DFT results

formula; symmetry; system; method; remark; result
LaScGa2; Fm-3m, no. 225; -; HSE06; doubtful: it includes the strain energy of another functional's geometry; E_f -0.59 eV per atom
MgVAsO2F8; Cm, no. 8; in the MgNbVO2F8 lattice; r2SCAN+D3(BJ); -; theoretical energy band gap 2.32 eV